First-principles data

tetragonal Sr2GeO4 (strontium orthogermanate) (space group I4/mmm) by r2SCAN -> energy of formation -2.67 eV per atom